compound, symmetry, system, functional, substitution energy [eV]
Mo3Ge4Si2, C2/m, "In substituting for Ge (next to 3 Ge, 5 Mo and 2 Si), 1 in 12", r2SCAN, 1.1